Crystal, Case, Theory, Remark, Binding energy (positive if bound) relative to 4 separate atoms of interstitial H 6.6 Å into the Si0.75Ge0.25 (Fermi level at mid-gap of Si0.75Ge0.25) [eV], Binding energy (positive if bound) relative to 4 separate atoms of interstitial H 6.6 Å into the Si0.75Ge0.25 (Fermi level at the CBM of Si0.75Ge0.25) [eV]
a Si vacancy with added 4 H near the interface of HfO2/SiO2 on Si0.75Ge0.25(001) strained to Si, "3.1 Å into the Si0.75Ge0.25 from interface 1, the upper (001) face of Si0.75Ge0.25 against SiO2", DFT-HSE06, one site in one model; the defect moves or rebonds away from this site; not checked against measurements, 9.25, 6.85